First-principles data

| formula | space group | case | method | remark | result |
|---|---|---|---|---|---|
| MgCuZn3O5 | Imm2, no. 44 | - | SevenNet-l3i5 (machine-learned potential) | without LO-TO splitting | top optical phonon 532 cm⁻¹ |
| RuTi2 | I4/mmm, no. 139 | - | GGA-PBEsol | - | density of states within about 0.2 eV of the Fermi level 0.991 states/eV per atom; mean Fermi velocity 3.013 10⁵ m/s; shear modulus (Hill average) 89.42 GPa; Young's modulus (Hill average) 229.9 GPa; elastic constant C11 346.6 GPa; elastic constant C12 93.10 GPa |
| HgGeSb2 | R-3m, no. 166 | lattice parameters set to InGeSb2 values | r²SCAN | - | density of states within about 0.2 eV of the Fermi level 0.518 states/eV per atom; mean Fermi velocity 9.716 10⁵ m/s |
| Sc2Se2Te | Immm, no. 71 | at 2 GPa | r²SCAN | - | theoretical band gap 0.83 eV |